Simulation summary

cubic cadmium selenide (100)/strontium sulfide (100) interface | r²SCAN+rVV10 | separation work 0.716 J/m^2 | shortest interatomic distance across the interface 2.61 Å | interfacial dipole energy 1.34 eV
strontium fluoride (111)/indium phosphide (111)B interface, lattice match 2 | r²SCAN+rVV10 | separation work 0.469 J/m^2 | shortest interatomic distance across the interface 2.38 Å | interfacial dipole energy -1.01 eV